Compound & System & Theory & Remark & E$_{seg}$ relative to the middle of the film (negative means favorable) [eV per Ta] \\
\hline
I41/amd TiO$_{2}$ (anatase) as a freestanding (101) slab 6 cation layers thick & 2×1 cell, bare, doped with 1 Ta for Ti and 1 N for O per 39 Å² cell, dopants in the second cation layer & PBEsol on r²SCAN+rVV10 geometries & the same calculation in r2SCAN+rVV10 missed its lab check & -0.122 \\